Calculated properties

r2SCAN gives LaY5Al2O12 (lanthanum yttrium aluminum oxide) (#8) a mean La–neighbor distance (7 nearest neighbors) of 2.446 Å and a mean Y–neighbor distance (7 nearest neighbors) of 2.370 Å.